| compound | symmetry | method | mass per unit volume [g/cm^3] | energy above the convex hull of competing phases [meV/atom] | energy of cohesion [eV atom⁻¹] | DOS(E_F) [per eV per atom] |
|---|---|---|---|---|---|---|
| Mn5Ge2Si | Cmcm | r2SCAN | 6.90 | 4 | 3.82 | 0.38 |
| AlBeFe₄Ti₂ | No. 123 | r2SCAN | 5.94 | 167 | 4.54 | 0.66 |